DFT results

- the aqueous reaction HCl + Y(OH)2(OYCl2(H2O))(H2O) → YCl3(H2O) + Y(OH)3(H2O), undissociated molecules at 1 mol/L in pure water, no explicit solvent: LC-ωPBE-D3(BJ)/SMD//B3LYP-D4 (remark: checked against only a few measurements) Gibbs energy of reaction at 25 °C -16.6 kJ/mol